Computed values

At the r²SCAN level, Mo6Fe7 mu phase shows a bulk modulus B of 188 GPa.
At the r²SCAN level, YMoB4 (space group #55) shows a bulk modulus B of 221 GPa.
At the r²SCAN level, LaIrO3 (space group #62) shows a bulk modulus B of 202 GPa.
At the r²SCAN+rVV10 level, Sc3InS6 (space group #141) shows a bulk modulus B of 62 GPa.